Calculated properties

compound  case  functional  remark  result
bare Cu(111)  reaction MoCl5 → MoCl4* + Cl* at a full inhibitor layer of acetic acid (bound by AcOH → C2H3O2* + ½ H2; 6.7 per nm²), less one molecule per cell,, 1.48 nm² cell, gas at 10 Pa  transition-state theory on optB88-vdW//r2SCAN+rVV10  not checked against measurements; from a constrained structure, not a true saddle; the adsorbed precursor is ionized, so this holds only at about one per cell; the inhibitors move aside, over an unknown barrier; the product can fall back, so it assumes a further step that takes 1 s; the top may be a constrained point on the way into the layer; with estimated vibrations  log10 of the net rate per site in s⁻¹, ignoring competing reactions (250 °C) 3.9; log10 of the net rate per site in s⁻¹, ignoring competing reactions (400 °C) 0.4; log10 of the net rate per site in s⁻¹, ignoring competing reactions (550 °C) -2.1
amorphous Al₂O₃ surface with an OH density of 7.2 nm⁻²  reaction [C4H10O3P]* + Ru(tmm)(CO)3 → [C4H10O3P]Ru(tmm)(CO)2* + CO (Ru(tmm)(CO)3 = tricarbonyl(trimethylenemethane)ruthenium) at a full inhibitor layer of butylphosphonic acid (bound by BuPO3H2 + OH* → PC4H10O3* + H2O; 5.4 per nm²), at a gas pressure of 10 Pa, in a 1.11 nm² simulation cell  transition-state theory on ωB97M-V//r2SCAN+rVV10  not checked against measurements; from a constrained structure, not a true saddle; one patch of a glass that a learned potential made; the final products' energy is unknown; the reference layer relaxed to a lower form; the slab has a lower form; with estimated vibrations  log10 of the net rate per site in s⁻¹, ignoring competing reactions (150 °C) -37.4; log10 of the net rate per site in s⁻¹, ignoring competing reactions (250 °C) -30.6; log10 of the net rate per site in s⁻¹, ignoring competing reactions (350 °C) -25.9